{"formula": "tetragonal Au5InGe", "sg": "P4/mmm, #123", "case": "neutral vacant indium site (VIn), 28-atom supercell", "xc": "DFT-LDA", "N(E) within ~0.4 eV of EF [states/eV per atom]": 0.354}
{"formula": "cubic MgMnRhPt", "sg": "F-43m, #216", "xc": "PBEsol+SOC", "magnetic moment [Bohr magnetons per atom]": 1.1}
{"formula": "InSb2Te3Se", "sg": "Pm", "xc": "r2SCAN+D3(BJ)", "N(E) within ~0.4 eV of EF [states/eV per atom]": 0.361}
{"formula": "MgLaSn", "sg": "P4/nmm", "case": "(100) surface, 4.6 Å film", "xc": "optB88-vdW", "N(E) within ~0.2 eV of EF [states/eV per atom]": 0.897}